Calculated properties

r2SCAN+rVV10 gives anatase TiO2 with 4 Ge for Ti in 8 formula units (one quasi-random cell, stress-free, space group P2221) (remark: not checked against measurements) a mean germanium–ligand distance of 1.892 Å, a d_min of Ge bonds of 1.881 Å, an effective coordination number of Ge of 6, a maximum deviation of germanium from its ideal crystallographic position of 0.07 Å, a mean titanium–ligand distance of 1.940 Å and a d_min of Ti bonds of 1.919 Å.

r2SCAN+rVV10 gives anatase GeO2 (stress-free, space group I41/amd) (remark: not checked against measurements) a mean germanium–ligand distance of 1.885 Å, a d_min of Ge bonds of 1.873 Å, an effective coordination number of Ge of 6, a maximum deviation of germanium from its ideal crystallographic position of 0.00 Å and a maximum deviation of oxygen from its ideal crystallographic position of 0.00 Å.

r2SCAN+rVV10 predicts that rutile-phase TiO2 with 7 substitutional Ge on the Ti sublattice per 8-formula-unit supercell (one quasi-random cell, stress-free, space group Immm) (remark: not checked against measurements) has a mean germanium–ligand distance of 1.891 Å, a d_min of Ge bonds of 1.873 Å, an effective coordination number of Ge of 6, a maximum deviation of germanium from its ideal crystallographic position of 0.02 Å, a mean titanium–ligand distance of 1.935 Å and a d_min of Ti bonds of 1.934 Å.

r2SCAN+rVV10 gives Ge-substituted brookite TiO2 (2 Ge replacing Ti per 8 formula units) (one quasi-random cell, stress-free, space group Pc) (remark: not checked against measurements; the brookite cell's phonons weren't tested) a mean germanium–ligand distance of 1.893 Å, an effective coordination number of Ge of 6, a mean titanium–ligand distance of 1.942 Å and an effective coordination number of Ti of 5.8.